When the band of the bend of OH bonded to Si (mixed with the Si-O stretch of OH bonded to Si; motion of the slab's own bonds; the lower in wavenumber of 2 such; one mode per cell) at the reacting site before the step O-SiMe3* + Sn(NMe2)4 → O-Sn(NMe2)3* + SiMe3(NMe2) (earlier: SiMe3(NMe2) binds at O-H and loses NMe2 as HNMe2) on α-cristobalite SiO2(101) with a single-silanol density of 4.9 nm⁻² (computational cell 1.6 nm² in area) is calculated with r2SCAN+rVV10 (remark: not checked against measurements), the infrared band strength per cell for out-of-plane polarisation is 1.8 km/mol.